DFT results

Formula	Symmetry	Theory	Strongest infrared line [cm-1]	Strongest infrared line's intensity [km/mol]	Total infrared intensity [km/mol]	Highest polar longitudinal frequency [cm-1]
Ag3Sn2Si3P6	I-43m	r2SCAN meta-GGA	473	1377	3759	479
KMnCl3·2H2O	P-1	r2SCAN+U and HSE06	3538	1955	6889	3581
K2SnAs2S6	P-3	r2SCAN+rVV10 and r2SCAN	337	1016	3126	405
BaMgPSbSr	Cmc21	r2SCAN+rVV10 and r2SCAN	281	475	1907	316
CsF3Sr	Pm-3m	r2SCAN meta-GGA	355	533	979	417
GdO4V	I41/a	r2SCAN and HSE06	748	3531	6426	928
GdScO3	Pnma	DFT (PBEsol)	331	664	5428	664
Sr3CaGe2	Ibam	r2SCAN meta-GGA	152	520	1576	207
FeRb3S3	P21/c	r2SCAN+rVV10 and HSE06	342	336	1328	377
Gd5O12V2	C2	r2SCAN+U and HSE06	282	3580	19533	775
Al2F9Mo	P-3m1	r2SCAN+U and HSE06	614	2102	4731	768
Al2CuF2O7Si2	Pnma	r2SCAN and HSE06	907	1766	9376	1068